compound  symmetry  system  method  result
TaRe  Cmmm, #65  (1 0 0) face, 7.9 Å film  DFT (LDA)  vacuum work function 4.32 eV
TiSSe  P3m1, #156  two-dimensional structure, 2 layers  PBE+D3(BJ)  average distance from each atom to its closest neighbor 2.452 Å; thickness t measured between outermost atomic centres 8.785 Å; mean spacing of neighbouring layers 5.787 Å
SnTe2  I41/amd  neutral Cu interstitial, 24-atom cell  DFT-r2SCAN  largest displacement of a host atom 0.086 Å
LuF3  P-3m1  (11-20) surface, 7.7 Å film  DFT-PBE  VBM depth below vacuum 8.73 eV